Computed values

## ZrIr2Zn (P4/mmm), -0.75% biaxial strain in the (110) plane
WC results
DOS near E_F (about ±0.2 eV): 0.222 states/eV per atom
average electron speed at the Fermi level: 5.628 10⁵ m/s

## Hf2InPd (#123), on the lattice of Hf2CuIn
r2SCAN-L results
DOS near E_F (about ±0.2 eV): 0.796 states/eV per atom
average electron speed at the Fermi level: 3.775 10⁵ m/s

## 2H-niobium disulfide
r2SCAN+rVV10 results
DOS near E_F (about ±0.2 eV): 0.895 states/eV per atom

## HfZr2WN4 (Pmm2)
DFT-HSE06 results
DOS near E_F (about ±0.2 eV): 0.273 states/eV per atom

## CoGeW (#186), on the lattice of NbCoGe
DFT-HSE06 results
DOS near E_F (about ±0.2 eV): 0.506 states/eV per atom

## I2K3N4Na (#8)
HSEsol results
DOS near E_F (about ±0.2 eV): 0.363 states/eV per atom

## Bi4CdSb4Se (#160)
vdW-DF3-opt2 results
DOS near E_F (about ±0.2 eV): 0.128 states/eV per atom

## PtV (#123)
SCAN results
DOS near E_F (about ±0.2 eV): 0.549 states/eV per atom
average electron speed at the Fermi level: 5.433 10⁵ m/s

## TaCu2In (Fm-3m)
DFT-r2SCAN results
DOS near E_F (about ±0.2 eV): 0.437 states/eV per atom
average electron speed at the Fermi level: 4.032 10⁵ m/s

## N4RuTiV2 (#156)
DFT-r2SCAN results
DOS near E_F (about ±0.2 eV): 0.512 states/eV per atom

## PtTa7 (#139), -1% uniaxial strain along [100]
rSCAN results
DOS near E_F (about ±0.2 eV): 0.676 states/eV per atom

## Y3AlN (Pm-3m), +1.6% biaxial strain in the (111) plane, other dimensions held
DFT-PBEsol results
DOS near E_F (about ±0.2 eV): 0.399 states/eV per atom
direction-averaged ω_p: 3.127 eV
ω_p (basal plane): 3.128 eV
unscreened plasma frequency along c: 3.127 eV
directionally averaged resistivity–mean free path product: 22.82 10⁻¹⁶ Ω m²
basal-plane ρλ: 22.74 10⁻¹⁶ Ω m²

## Cu6ZnAl (P-6m2)
rMS-RPBEl results
DOS near E_F (about ±0.2 eV): 0.316 states/eV per atom

## HfPdTaTi (#99)
DFT-r2SCAN results
DOS near E_F (about ±0.2 eV): 0.823 states/eV per atom
average electron speed at the Fermi level: 4.213 10⁵ m/s
direction-averaged ω_p: 5.198 eV
ω_p (basal plane): 5.816 eV
directionally averaged resistivity–mean free path product: 8.673 10⁻¹⁶ Ω m²
basal-plane ρλ: 7.152 10⁻¹⁶ Ω m²

## BBiSi2 (#122)
MS2 results
DOS near E_F (about ±0.2 eV): 0.109 states/eV per atom

## HfInScZn (#99)
WC results
DOS near E_F (about ±0.2 eV): 0.755 states/eV per atom
average electron speed at the Fermi level: 2.446 10⁵ m/s

## CuIn3Sr (#107), on the lattice of LaCuIn3
DFT-HSE06 results
DOS near E_F (about ±0.2 eV): 0.331 states/eV per atom

## Hf2Cr3Mn (R-3m)
DFT-r2SCAN results
DOS near E_F (about ±0.2 eV): 0.580 states/eV per atom

## CaF2-type Ga2Pt
TPSS results
DOS near E_F (about ±0.2 eV): 0.385 states/eV per atom
average electron speed at the Fermi level: 10.48 10⁵ m/s

## InLa7 (#225)
HISS results
DOS near E_F (about ±0.2 eV): 1.172 states/eV per atom
isotropic shear modulus μ (Hill approximation): 12.17 GPa
Hill Young's modulus E_H: 31.85 GPa
elastic stiffness c11: 34.70 GPa
elastic stiffness c12: 24.29 GPa
elastic stiffness c44: 21.23 GPa

## AlMg4 (#71)
DFT-PBEsol results
DOS near E_F (about ±0.2 eV): 0.402 states/eV per atom
isotropic shear modulus μ (Hill approximation): 24.72 GPa
Hill Young's modulus E_H: 62.45 GPa
Poisson's ratio ν_H in the Hill approximation: 0.263
longitudinal wave velocity of the polycrystalline aggregate: 6.273 km s⁻¹
transverse wave speed c_T in a polycrystalline solid: 3.555 km s⁻¹

## Mg6LaTi (P4/mmm)
HISS results
remark: not the ground state
DOS near E_F (about ±0.2 eV): 0.396 states/eV per atom
electron spin polarization in an energy window around E_F: 10.42 %
largest on-site spin moment: 1.905 μB

## Al2P (P-3m1)
WC results
DOS near E_F (about ±0.2 eV): 0.390 states/eV per atom

## AlNi3Zn3 (#166)
r2SCAN+rVV10 results
remark: doubtful
DOS near E_F (about ±0.2 eV): 0.335 states/eV per atom